Relaxed structures from a DFT study of interstitial Cu at the threading screw (c-type) dislocation in ZnO (P63mc)

They can include metastable forms and reference structures, such as a clean host or a free molecule. Learned potentials proposed many of the starting structures, and made any amorphous part.

The defect in the dipole's cell (CuO336Zn336, charge +1), relaxed in r2SCAN:
673
Lattice="17.7143 -19.567 2.6031 20.9673 19.567 -2.603 0 0 10.4225" pbc="T T T"
O 27.65 12.113 -1.497
O 18.04 12.12 -1.404
O 16.441 14.914 -1.412
O 21.23 12.134 -1.275
O 24.444 12.137 -1.305
O 19.617 14.97 -1.182
Zn 14.75 10.255 -1.058
O 22.842 14.956 -1.124
Zn 27.702 10.24 -0.912
Zn 16.376 13.018 -0.871
O 21.223 17.771 -0.883
Zn 16.382 7.489 -0.848
Zn 26.054 7.475 -0.753
Zn 17.995 10.25 -0.794
Zn 19.593 7.448 -0.658
Zn 21.216 10.257 -0.677
Zn 24.451 10.263 -0.714
Zn 26.092 13.042 -0.715
Zn 19.604 13.066 -0.662
Zn 17.969 4.658 -0.565
Zn 22.827 7.461 -0.622
Zn 22.842 13.054 -0.609
Zn 17.97 15.874 -0.587
Zn 24.438 4.673 -0.481
Zn 21.2 4.667 -0.449
Zn 21.224 15.847 -0.437
Zn 19.588 1.884 -0.207
Zn 22.8 1.887 -0.17
O 5.137 4.659 -0.13
Zn 21.172 -0.902 0.134
Zn 1.896 0.9 0.06
Zn 5.128 0.89 0.071
Zn 34.047 0.861 0.127
Zn 37.338 0.885 0.088
O 8.307 4.783 0.075
Zn 14.584 -0.889 0.19
Zn 24.404 -0.893 0.219
Zn 8.319 0.846 0.174
O 9.768 2.136 0.162
O 33.994 4.584 0.172
O 29.161 -1.969 0.294
Zn 27.61 -0.83 0.43
O 9.991 7.47 0.423
Zn 16.332 -3.669 0.524
Zn 6.735 3.666 0.482
Zn 26.027 -3.665 0.643
O 11.646 4.655 0.603
O 11.593 10.272 0.585
O 30.94 -4.623 0.744
Zn 11.534 1.537 0.747
O 30.782 4.557 0.696
O 13.21 7.474 0.792
Zn 13.123 -3.598 0.854
Zn 32.468 3.521 0.868
Zn 9.828 3.928 0.918
Zn 8.281 6.583 0.854
O 29.246 7.406 0.93
O 14.807 10.276 0.922
Zn 27.616 -6.531 0.992
Cu 30.831 -1.551 1.026
O 8.279 -4.626 1.078
Zn 29.182 -3.782 1.104
O 13.44 1.999 1.08
O 14.825 4.699 1.146
O 16.418 7.47 1.13
O 27.638 10.223 1.066
O 16.419 13.081 1.104
Zn 11.563 -6.51 1.235
O 32.7 -1.877 1.186
O 9.954 -1.727 1.189
O 27.622 4.604 1.229
Zn 11.535 6.531 1.221
O 26.017 7.435 1.222
O 18.02 10.27 1.182
Zn 30.923 6.441 1.341
O 19.603 7.435 1.32
O 21.217 10.268 1.302
O 24.425 10.269 1.264
O 19.623 13.1 1.316
O 26.045 13.08 1.266
Zn 9.953 -9.332 1.376
Zn 30.857 -6.508 1.354
O 5.103 -4.62 1.388
O 17.979 4.61 1.415
O 22.815 7.442 1.357
Zn 13.135 9.342 1.395
O 22.829 13.085 1.369
O 18.025 15.928 1.394
Zn 9.972 -3.702 1.497
O 29.217 1.732 1.512
O 21.198 4.618 1.531
O 24.425 4.616 1.5
Zn 29.307 9.289 1.539
O 21.234 15.896 1.541
Zn 8.351 -6.519 1.605
O 6.716 -1.817 1.561
O 35.692 -1.744 1.624
Zn 14.745 12.137 1.551
Zn 32.478 -3.775 1.708
O 3.501 -1.81 1.711
O 16.335 1.767 1.677
O 26.01 1.809 1.737
Zn 13.137 3.826 1.659
Zn 27.678 6.527 1.747
Zn 14.745 6.588 1.662
Zn 16.363 9.349 1.708
Zn 27.669 12.069 1.742
O 19.567 1.807 1.774
O 22.8 1.813 1.812
Zn 29.32 3.773 1.774
Zn 26.057 9.317 1.812
Zn 17.989 12.127 1.827
Zn 16.38 14.92 1.799
Zn 17.959 6.519 1.914
Zn 19.593 9.32 1.894
Zn 22.826 9.329 1.935
Zn 24.453 12.126 1.927
Zn 6.761 -3.746 1.989
O 1.889 0.982 2.039
Zn 16.318 3.72 2.006
Zn 21.199 6.528 2.03
Zn 24.437 6.531 1.988
Zn 21.213 12.126 1.957
Zn 19.597 14.929 2.048
Zn 3.509 -3.734 2.149
O 17.915 -0.997 2.1
O 21.192 -0.98 2.117
O 5.148 0.982 2.057
O 37.3 1.001 2.062
O 33.927 1.125 2.145
Zn 26.067 3.753 2.136
Zn 22.842 14.912 2.107
O 14.554 -1.052 2.222
O 24.47 -0.98 2.205
Zn 11.065 -0.659 2.244
O 8.363 1.007 2.174
Zn 19.561 3.735 2.203
Zn 22.808 3.741 2.24
Zn 8.267 -0.931 2.26
Zn 34.032 -0.884 2.276
Zn 14.607 0.958 2.297
O 19.598 -14.91 2.407
O 19.566 -3.756 2.385
O 22.823 -3.749 2.433
Zn 5.128 -0.959 2.416
O 27.753 -1.017 2.442
Zn 37.314 -0.943 2.436
Zn 30.389 0.517 2.422
Zn 21.233 17.692 2.353
O 16.324 -14.917 2.482
O 16.313 -3.762 2.502
Zn 1.887 -0.949 2.451
Zn 17.934 0.942 2.474
Zn 21.169 0.949 2.53
Zn 27.515 0.914 2.516
O 6.76 3.756 2.473
O 17.964 -12.135 2.608
O 21.215 -12.116 2.588
O 19.585 -9.328 2.634
O 17.957 -6.538 2.611
O 21.199 -6.527 2.573
O 26.072 -3.743 2.628
Zn 24.392 0.958 2.561
O 24.43 -12.069 2.718
O 16.342 -9.357 2.743
O 22.82 -9.301 2.68
O 24.451 -6.523 2.696
O 11.541 1.105 2.681
O 14.702 -12.15 2.793
O 14.716 -6.591 2.808
O 13.075 -3.813 2.841
Zn 19.549 -1.835 2.822
Zn 3.518 1.83 2.773
Zn 35.691 1.84 2.826
O 32.436 3.821 2.849
O 8.349 6.57 2.83
O 26.073 -9.316 2.88
Zn 16.279 -1.815 2.857
Zn 22.804 -1.83 2.872
Zn 6.73 1.826 2.893
O 9.952 3.848 2.87
Zn 17.984 -15.878 2.97
Zn 21.219 -15.884 2.965
O 13.091 -9.35 3.004
O 27.682 -6.53 2.97
Zn 14.753 -15.9 3.123
O 11.457 -12.163 3.111
Zn 17.96 -4.632 3.128
Zn 21.182 -4.627 3.091
O 29.286 -3.766 3.087
Zn 26.05 -1.827 3.051
Zn 5.111 4.634 3.091
Zn 19.602 -13.083 3.161
Zn 22.817 -13.081 3.217
Zn 19.588 -7.449 3.233
O 11.488 -6.53 3.214
Zn 24.407 -4.626 3.211
O 30.993 -1.109 3.162
Zn 9.823 1.917 3.198
O 11.597 6.499 3.203
Zn 16.374 -13.092 3.259
Zn 17.992 -10.281 3.288
Zn 21.203 -10.263 3.262
Zn 16.385 -7.478 3.343
Zn 22.799 -7.429 3.279
O 30.922 -6.487 3.337
Zn 14.768 -4.692 3.314
Zn 34.147 4.673 3.344
O 30.844 6.473 3.324
Zn 24.402 -10.226 3.393
O 9.882 -9.342 3.354
Zn 13.192 -1.95 3.405
Zn 32.604 1.963 3.404
Zn 8.257 4.682 3.382
O 13.198 9.297 3.374
Zn 13.139 -13.121 3.501
Zn 14.763 -10.286 3.468
Zn 26.011 -7.446 3.476
Zn 27.584 -4.654 3.522
O 9.77 -3.853 3.465
Zn 29.265 -1.878 3.542
O 29.246 9.291 3.519
O 14.814 12.107 3.53
Zn 13.162 -7.477 3.635
O 8.254 -6.565 3.585
O 13.132 3.577 3.627
O 14.78 6.457 3.636
Zn 9.922 7.45 3.641
Zn 27.639 -10.234 3.656
O 32.545 -3.661 3.674
O 29.081 3.888 3.695
O 27.587 6.568 3.72
O 16.406 9.284 3.685
O 27.634 12.095 3.72
Zn 11.55 -10.301 3.783
Zn 29.244 -7.426 3.788
Zn 11.544 -4.642 3.807
O 26.015 9.331 3.788
Zn 11.532 10.257 3.818
O 18.039 12.097 3.803
O 16.473 14.897 3.773
Zn 11.472 4.643 3.856
Zn 30.919 4.595 3.923
O 17.992 6.462 3.892
O 19.622 9.284 3.871
O 22.824 9.306 3.914
O 21.233 12.124 3.936
O 24.441 12.145 3.905
Zn 9.95 -7.479 4.002
Zn 30.851 -4.634 3.973
O 6.689 -3.655 3.978
O 11.349 -1.386 3.96
O 30.699 1.574 3.972
O 16.36 3.642 3.984
O 21.208 6.479 4.007
O 24.41 6.484 3.967
Zn 13.116 7.442 4.042
O 19.635 14.944 4.029
O 3.479 -3.678 4.128
O 26.003 3.664 4.122
Zn 29.313 7.43 4.139
O 22.853 14.954 4.086
O 8.196 -0.795 4.24
O 19.578 3.674 4.18
O 22.794 3.676 4.218
Zn 14.745 10.239 4.156
Zn 9.563 -2.157 4.333
O 34.133 -0.776 4.258
O 14.591 0.837 4.294
Zn 14.673 4.607 4.336
Zn 27.691 10.222 4.306
Zn 16.378 13.012 4.326
O 21.245 17.756 4.334
Zn 8.277 -4.777 4.359
Zn 32.412 -1.794 4.363
O 1.88 -0.887 4.429
O 5.08 -0.878 4.395
O 37.341 -0.876 4.412
O 17.918 0.887 4.449
Zn 12.738 1.723 4.357
Zn 16.338 7.431 4.359
Zn 17.978 10.227 4.412
O 27.512 0.828 4.483
O 21.167 0.893 4.507
O 24.382 0.885 4.538
Zn 28.885 2.177 4.549
Zn 27.56 4.808 4.529
Zn 26.019 7.501 4.465
Zn 21.205 10.249 4.535
Zn 24.436 10.274 4.499
Zn 19.601 13.042 4.549
Zn 26.088 13.051 4.498
Zn 5.112 -4.66 4.613
Zn 17.919 4.639 4.649
Zn 19.571 7.437 4.55
Zn 22.808 7.46 4.591
Zn 22.837 13.054 4.604
Zn 17.986 15.825 4.642
Zn 24.403 4.671 4.726
O 16.339 -1.88 4.845
O 19.584 -1.876 4.803
Zn 35.685 -1.861 4.84
O 3.568 1.883 4.752
Zn 16.218 1.853 4.804
O 35.814 1.932 4.797
Zn 21.172 4.661 4.761
Zn 21.232 15.835 4.776
O 17.972 -15.8 4.948
O 21.226 -15.813 4.945
Zn 6.693 -1.876 4.883
O 22.845 -1.875 4.852
O 6.854 1.866 4.876
Zn 3.492 -1.883 4.951
O 26.141 -1.865 5.037
Zn 19.525 1.877 4.995
O 14.721 -15.78 5.094
O 19.605 -13.032 5.138
O 17.958 -4.652 5.106
O 21.212 -4.647 5.07
O 10.188 1.883 5.129
Zn 22.764 1.887 5.05
Zn 25.961 1.906 5.051
O 5.177 4.65 5.074
O 16.354 -13.027 5.235
O 22.842 -13.025 5.198
O 21.219 -10.232 5.24
O 19.593 -7.442 5.211
O 24.476 -4.64 5.194
O 17.987 -10.255 5.264
O 16.378 -7.49 5.319
O 22.839 -7.427 5.257
O 14.784 -4.784 5.292
Zn 17.962 -0.891 5.322
Zn 21.199 -0.9 5.342
Zn 1.944 0.902 5.266
Zn 5.188 0.891 5.285
Zn 37.414 0.903 5.276
O 34.17 4.808 5.324
Zn 17.987 -17.726 5.372
O 14.731 -10.236 5.444
O 24.452 -10.218 5.37
O 13.322 -2.138 5.38
Zn 24.45 -0.896 5.415
Zn 14.766 -0.846 5.401
Zn 8.528 0.884 5.375
Zn 34.28 0.871 5.374
O 32.829 2.176 5.352
O 8.426 4.654 5.351
O 13.111 -12.996 5.472
O 26.081 -7.44 5.454
O 27.717 -4.643 5.499
Zn 19.608 -14.937 5.639
O 27.697 -10.243 5.634
O 13.096 -7.472 5.618
Zn 19.584 -3.679 5.618
O 29.493 -1.804 5.589
Zn 27.732 -0.863 5.611
O 10.007 7.454 5.62
Zn 16.385 -14.935 5.731
Zn 16.353 -3.667 5.713
Zn 22.816 -3.682 5.664
Zn 6.762 3.662 5.714
Zn 18.003 -12.134 5.842
Zn 21.211 -12.117 5.82
O 11.49 -10.276 5.763
O 29.319 -7.448 5.769
Zn 17.987 -6.484 5.836
Zn 21.201 -6.48 5.807
O 11.443 -4.659 5.804
O 11.64 4.651 5.828
O 11.592 10.253 5.797
Zn 19.601 -9.301 5.866
Zn 22.808 -9.286 5.918
Zn 24.427 -6.48 5.929
Zn 26.042 -3.669 5.875
Zn 31.026 1.504 5.874
O 30.804 4.642 5.92
Zn 14.786 -12.118 6.009
Zn 24.401 -12.093 5.965
Zn 16.401 -9.339 5.975
O 9.876 -7.477 5.984
O 30.954 -4.655 5.952
Zn 11.552 -1.55 5.956
Zn 8.339 6.493 6.048
O 13.199 7.45 6.017
Zn 26.032 -9.303 6.112
Zn 14.805 -6.588 6.058
Zn 13.259 -3.932 6.132
Zn 9.971 3.583 6.061
Zn 32.641 3.967 6.133
O 29.232 7.461 6.125
O 14.804 10.254 6.133
Zn 13.161 -9.34 6.232
Zn 27.644 -6.5 6.195
O 8.26 -4.704 6.334
Zn 29.261 -3.691 6.258
O 9.648 -2.004 6.277
O 14.804 4.615 6.308
O 16.402 7.44 6.334
O 27.644 10.277 6.286
O 16.443 13.012 6.303
Zn 11.559 -12.148 6.35
Zn 11.551 -6.535 6.416
O 32.61 -1.862 6.358
O 13.127 1.714 6.425
O 26.008 7.476 6.442
O 18.024 10.237 6.388
O 29.107 1.942 6.497
O 27.6 4.692 6.499
Zn 11.522 6.499 6.459
Zn 30.908 6.526 6.545
O 19.607 7.429 6.529
O 21.22 10.268 6.514
O 24.423 10.288 6.477
O 19.628 13.091 6.529
O 26.056 13.103 6.477
Zn 9.954 -9.344 6.582
Zn 30.855 -6.52 6.587
O 5.106 -4.612 6.593
O 17.979 4.616 6.631
O 22.816 7.447 6.569
Zn 13.134 9.32 6.606
O 22.835 13.094 6.582
O 18.021 15.912 6.629
Zn 13.112 3.691 6.725
O 21.204 4.618 6.741
O 24.424 4.621 6.706
Zn 32.499 -3.779 6.816
O 35.729 -1.816 6.825
Zn 30.896 -1.078 6.832
O 16.366 1.813 6.801
Zn 14.733 6.511 6.834
Zn 29.309 9.334 6.751
Zn 14.747 12.116 6.755
O 21.24 15.898 6.754
Zn 8.34 -6.591 6.853
Zn 9.945 -3.834 6.856
O 3.517 -1.807 6.932
O 6.749 -1.772 6.856
Zn 29.296 3.812 6.946
Zn 16.358 9.319 6.91
O 19.577 1.814 6.977
O 22.816 1.815 7.03
O 26.064 1.797 7.021
Zn 27.678 6.604 6.98
Zn 26.065 9.361 7.027
Zn 18.013 12.084 7.041
Zn 16.432 14.815 7.035
Zn 17.959 6.524 7.123
Zn 19.604 9.309 7.107
Zn 22.833 9.334 7.146
Zn 24.467 12.146 7.138
Zn 6.763 -3.723 7.189
O 1.952 0.978 7.248
Zn 16.318 3.742 7.229
Zn 21.204 6.526 7.24
Zn 24.442 6.537 7.196
Zn 21.225 12.127 7.169
O 18.045 -17.666 7.348
O 17.943 -0.982 7.309
O 21.202 -0.975 7.325
O 5.2 0.993 7.269
O 34.339 0.96 7.343
O 37.429 0.98 7.258
Zn 26.066 3.751 7.342
Zn 19.612 14.921 7.261
Zn 22.857 14.923 7.318
Zn 3.516 -3.732 7.367
O 14.722 -1.015 7.403
O 24.456 -0.981 7.397
Zn 34.058 -0.98 7.447
O 8.554 1.049 7.408
Zn 19.567 3.739 7.407
Zn 8.468 -0.959 7.482
Zn 12.024 0.63 7.469
Zn 14.815 0.922 7.493
Zn 22.815 3.742 7.455
O 19.632 -14.905 7.619
O 19.582 -3.748 7.598
O 22.829 -3.749 7.643
O 27.742 -0.987 7.619
Zn 37.324 -0.956 7.628
Zn 5.144 -0.945 7.643
O 31.373 0.762 7.561
Zn 27.782 1.005 7.649
Zn 21.236 17.7 7.556
O 16.38 -14.892 7.709
O 16.331 -3.758 7.704
Zn 1.899 -0.95 7.665
Zn 17.946 0.958 7.669
Zn 21.18 0.954 7.736
O 6.782 3.758 7.693
O 17.994 -12.121 7.82
O 21.24 -12.12 7.799
O 19.603 -9.326 7.845
O 17.973 -6.533 7.817
O 21.211 -6.53 7.785
Zn 24.427 0.954 7.76
O 24.475 -12.118 7.94
O 22.84 -9.318 7.895
O 24.454 -6.525 7.908
O 26.073 -3.733 7.854
O 11.539 -1.131 7.902
O 14.767 -12.064 7.988
O 16.371 -9.327 7.953
O 14.74 -6.573 8.036
Zn 19.568 -1.827 8.039
Zn 3.571 1.839 7.982
Zn 6.826 1.81 8.041
O 10.019 3.8 8.049
O 8.367 6.579 8.023
O 26.076 -9.333 8.089
O 13.135 -3.857 8.084
Zn 16.355 -1.828 8.131
Zn 22.806 -1.83 8.084
Zn 35.897 1.837 8.106
Zn 32.861 1.939 8.103
O 32.498 3.828 8.109
Zn 18.018 -15.876 8.185
Zn 21.249 -15.884 8.174
O 13.102 -9.321 8.213
O 27.675 -6.561 8.171
O 29.277 -3.825 8.234
Zn 26.038 -1.796 8.233
Zn 14.786 -15.878 8.315
O 11.478 -12.114 8.337
Zn 17.98 -4.631 8.329
Zn 21.193 -4.631 8.302
Zn 5.135 4.629 8.314
Zn 19.622 -13.081 8.373
Zn 22.836 -13.092 8.434
Zn 19.598 -7.448 8.444
O 11.487 -6.504 8.399
Zn 24.409 -4.627 8.425
Zn 13.264 -1.928 8.43
O 11.597 6.515 8.44
Zn 16.396 -13.067 8.462
Zn 18.008 -10.272 8.503
Zn 21.215 -10.267 8.474
Zn 22.808 -7.441 8.489
Zn 8.325 4.678 8.518
O 30.837 6.453 8.529
Zn 24.419 -10.265 8.6
O 9.883 -9.298 8.564
Zn 16.41 -7.461 8.571
O 30.912 -6.516 8.565
Zn 14.83 -4.688 8.6
Zn 9.908 1.939 8.612
Zn 34.214 4.666 8.626
O 13.2 9.32 8.586
Zn 13.214 -12.968 8.741
Zn 14.79 -10.224 8.687
Zn 26.005 -7.465 8.684
Zn 27.581 -4.687 8.711
Zn 29.063 -1.963 8.745
O 13.319 3.838 8.694
O 29.251 9.284 8.73
O 14.817 12.123 8.737
Zn 13.163 -7.449 8.836
O 8.301 -6.465 8.829
O 32.604 -3.857 8.798
O 9.947 -3.592 8.825
O 30.957 -1.436 8.792
O 14.833 6.55 8.815
Zn 27.639 -10.258 8.866
O 29.213 3.645 8.95
Zn 9.921 7.455 8.863
O 16.422 9.327 8.889
Zn 11.553 -10.249 8.997
Zn 29.234 -7.448 9.005
Zn 11.544 4.63 9.029
O 27.634 6.515 8.954
O 26.034 9.316 9.003
Zn 11.529 10.26 9.028
Zn 11.61 -4.648 9.06
Zn 30.969 4.592 9.135
O 18.011 6.479 9.105
O 19.629 9.295 9.085
O 22.831 9.308 9.125
Zn 9.967 -7.442 9.235
Zn 30.831 -4.644 9.168
O 6.72 -3.646 9.168
O 11.745 1.362 9.183
O 16.4 3.647 9.218
O 21.223 6.484 9.218
O 24.428 6.484 9.174
Zn 13.135 7.461 9.232
O 3.499 -3.673 9.346
O 26.032 3.672 9.324
O 34.095 -0.845 9.447
O 19.61 3.676 9.387
O 22.823 3.681 9.433
Zn 29.333 7.435 9.376
Zn 8.4 -4.613 9.528
Zn 10.313 -1.732 9.545
O 8.477 -0.836 9.481
Zn 31.269 0.292 9.486
O 14.902 0.785 9.473
Zn 6.739 -7.429 9.553
Zn 32.645 -2.145 9.648
O 1.897 -0.891 9.645
O 5.155 -0.887 9.62
O 37.333 -0.876 9.613
O 18.012 0.875 9.648
Zn 13.527 2.141 9.559
Zn 14.806 4.766 9.594
O 21.207 0.887 9.714
O 24.414 0.876 9.742
O 27.659 0.86 9.684
Zn 27.659 4.72 9.679
Zn 5.152 -4.635 9.827
Zn 6.85 -1.854 9.986
O 19.553 -1.877 10.021
O 3.514 1.882 9.962
O 6.753 1.882 10.029
O 16.259 -1.87 10.115
O 22.816 -1.878 10.066
Zn 35.691 -1.856 10.06
Zn 16.393 1.872 10.128
O 35.66 1.869 10.083
Zn 29.034 2.123 10.055
O 18 -15.802 10.167
O 21.248 -15.805 10.154
Zn 3.536 -1.871 10.151
O 26.074 -1.856 10.225
O 32.295 1.749 10.169
Zn 26.013 1.891 10.165
O 14.746 -15.803 10.311
O 17.927 -4.648 10.312
O 21.193 -4.648 10.282
O 16.355 -13.018 10.444
O 19.605 -13.022 10.351
O 22.844 -13.03 10.412
O 19.575 -7.437 10.423
O 24.456 -4.644 10.406
O 12.935 -1.893 10.36
O 17.969 -10.237 10.481
O 21.212 -10.23 10.452
O 16.334 -7.448 10.546
O 22.826 -7.428 10.467
Zn 17.919 -0.895 10.539
Zn 18.071 -17.726 10.596
O 24.444 -10.224 10.576
O 14.673 -4.664 10.569
O 13.125 -13.016 10.718
O 14.723 -10.232 10.665
O 26.059 -7.458 10.663
O 27.669 -4.694 10.695
O 27.694 -10.24 10.847
O 13.078 -7.464 10.816
Zn 19.563 -3.683 10.829
Zn 16.411 -14.923 10.922
Zn 19.632 -14.927 10.85
Zn 22.798 -3.687 10.876
Zn 21.217 -12.114 11.032
O 11.485 -10.277 10.975
O 29.31 -7.442 10.987
Zn 21.19 -6.482 11.018
O 11.451 -4.66 11.031
Zn 18.003 -12.12 11.052
Zn 19.595 -9.297 11.079
Zn 22.805 -9.288 11.125
Zn 17.971 -6.478 11.056
Zn 24.416 -6.482 11.139
Zn 14.8 -12.106 11.241
Zn 24.414 -12.104 11.163
Zn 16.384 -9.306 11.191
O 9.885 -7.464 11.211
Zn 26.021 -9.316 11.323
Zn 14.747 -6.506 11.257
Zn 13.154 -9.324 11.447
Zn 11.554 -12.148 11.554
O 17.973 -17.683 12.576
